Computed values

According to PBEsol on r²SCAN geometries, N on O's site (2.1 Å into the monoclinic HfO2(010) from the electrode's outer plane; nearest its centre are N at 0.0 Å, Ti at 1.8 Å and Hf at 2.2 Å) in a stack of monoclinic HfO2(010) slab contacted on both sides by TiN(001), with a surplus of 3.7 O atoms nm⁻² (remark: atoms' shifts narrowly missed their lab check; one small model of the interface) has an initial-state contribution to the defect-induced Ti 2p binding-energy shift of an atom 1.8 Å from the defect's center of -0.37 eV, an initial-state ΔBE(Hf 4f) due to the defect (single atom, lower ΔBE of 2 site types 2.2 Å from defect center) of -0.17 eV, a defect-induced initial-state Hf 4f binding-energy shift for one atom 2.2 Å from the defect center (higher-valued of 2 site types at that distance) of -0.05 eV, an initial-state contribution to the defect-induced Hf 4f binding-energy shift of an atom 2.6 Å from the defect's center of 0.07 eV, an initial-state ΔBE(O 1s) due to the defect (single atom, lower ΔBE of 2 site types 2.7 Å from defect center) of -0.08 eV and a defect-induced initial-state O 1s binding-energy shift for one atom 2.7 Å from the defect center (higher-valued of 2 site types at that distance) of -0.01 eV.
At the PBEsol on r²SCAN geometries level, an O vacancy (1.4 Å outside the electrode's outer plane that the polarization points away from; nearest its centre are Ti at 2.0 Å, Hf at 2.1 Å and Ti at 2.2 Å) in a stack of orthorhombic Hf0.5Zr0.5O2 between TiN(111) electrodes (remark: atoms' shifts narrowly missed their lab check; one small model of the interface; the stack's own moments are left out) shows an initial-state contribution to the defect-induced Ti 2p binding-energy shift of an atom 3.7 Å from the defect's center of 0.00 eV and an initial-state contribution to the defect-induced Ti 2p binding-energy shift of an atom 3.8 Å from the defect's center of 0.04 eV.
According to PBEsol on r²SCAN geometries, Mg on Hf's site (2.9 Å into the monoclinic HfO2(001) from the electrode's outer plane; nearest its centre are Mg at 0.0 Å, O at 1.9 Å and O at 2.0 Å) in a stack of Ti3AlC(001)/m-HfO2(001)/Ti3AlC(001) MIM structure (remark: atoms' shifts narrowly missed their lab check; one small model of the interface; the stack's own moments are left out) has an initial-state contribution to the defect-induced Ti 2p binding-energy shift of an atom 3.6 Å from the defect's center of 0.05 eV, an initial-state contribution to the defect-induced Hf 4f binding-energy shift of an atom 3.7 Å from the defect's center of -0.22 eV and an initial-state contribution to the defect-induced O 1s binding-energy shift of an atom 3.8 Å from the defect's center of -0.17 eV.